{"formula": "GaFe3N", "sg": "Pm-3m", "xc": "RPBE", "remark": "doubtful: a missing or small moment may come from starting with too little spin, or none", "density of states within about 0.2 eV of the Fermi level [states/eV per atom]": 1.240}
{"formula": "RuMnTi2", "sg": "P4/mmm", "xc": "DFT (LDA)", "density of states within about 0.2 eV of the Fermi level [states/eV per atom]": 0.755, "mean Fermi velocity [10⁵ m/s]": 3.711, "spin polarisation near the Fermi level [%]": -19.25, "largest spin moment on one atom [μB]": 0.310}
{"formula": "zirconium monosilicide (ZrSi)", "sg": "Fm-3m", "xc": "rVV10", "density of states within about 0.2 eV of the Fermi level [states/eV per atom]": 0.253, "mean Fermi velocity [10⁵ m/s]": 4.365, "shear modulus (Hill average) [GPa]": 46.22, "Young's modulus (Hill average) [GPa]": 121.7, "elastic constant C11 [GPa]": 259.6, "elastic constant C12 [GPa]": 35.36}
{"formula": "C15 Co2Zr", "case": "collinear AFM, moments changing sign from one (001) plane to the next", "xc": "DFT-PBE", "density of states within about 0.2 eV of the Fermi level [states/eV per atom]": 1.300, "largest spin moment on one atom [μB]": 0.000, "energy relative to the ferromagnetic start [meV per Co atom]": 0.02}
{"formula": "layered perovskite distrontium ruthenate", "sg": "I4/mmm", "case": "-4.5% biaxial strain parallel to (001)", "xc": "DFT-PBEsol", "density of states within about 0.2 eV of the Fermi level [states/eV per atom]": 0.336, "energy relative to the unstrained cell [meV/atom]": 76.62, "mean in-plane stress, positive in tension [GPa]": -22.95}
{"formula": "Mn2GaAl2Ge", "sg": "P4mm", "case": "+0.8% biaxial strain in the (001) plane", "xc": "DFT (LDA)", "density of states within about 0.2 eV of the Fermi level [states/eV per atom]": 0.390, "spin polarisation near the Fermi level [%]": -10.42, "largest spin moment on one atom [μB]": 2.242}
{"formula": "NiIn2Co", "sg": "P4/mmm", "xc": "BLYP", "density of states within about 0.2 eV of the Fermi level [states/eV per atom]": 0.597, "spin polarisation near the Fermi level [%]": -23.51, "largest spin moment on one atom [μB]": 0.819}
{"formula": "TiMoSe2Te2", "sg": "P3m1", "xc": "r2SCAN+rVV10", "remark": "doubtful", "density of states within about 0.2 eV of the Fermi level [states/eV per atom]": 0.183}
{"formula": "Al2CoRu", "sg": "P4/mmm", "case": "at p = 3 GPa", "xc": "DFT-PBEsol", "density of states within about 0.2 eV of the Fermi level [states/eV per atom]": 0.538, "mean Fermi velocity [10⁵ m/s]": 4.043}
{"formula": "GeSnC2", "sg": "R3m", "xc": "rev-vdW-DF2", "density of states within about 0.2 eV of the Fermi level [states/eV per atom]": 0.216, "mean Fermi velocity [10⁵ m/s]": 4.225}
{"formula": "CuCoTi2", "sg": "P4/mmm", "case": "uniaxial [100] strain of +2%, laterally clamped", "xc": "revPBE", "density of states within about 0.2 eV of the Fermi level [states/eV per atom]": 1.165, "mean Fermi velocity [10⁵ m/s]": 2.627}
{"formula": "In2AlAsSb2", "sg": "P3m1", "xc": "DFT (r2SCAN)", "density of states within about 0.2 eV of the Fermi level [states/eV per atom]": 0.023}
{"formula": "Al4AgNi2Ir", "sg": "P4/mmm", "xc": "DFT (LDA)", "density of states within about 0.2 eV of the Fermi level [states/eV per atom]": 0.418}
{"formula": "niobium phosphide (NbP)", "sg": "F-43m", "xc": "revPBE", "density of states within about 0.2 eV of the Fermi level [states/eV per atom]": 1.082}
{"formula": "ordered W0.6Mo0.4N", "sg": "Cm", "xc": "DFT (r2SCAN)", "density of states within about 0.2 eV of the Fermi level [states/eV per atom]": 0.498}
{"formula": "MoTaN2", "sg": "Pnnm", "xc": "DFT-PBEsol", "density of states within about 0.2 eV of the Fermi level [states/eV per atom]": 0.455}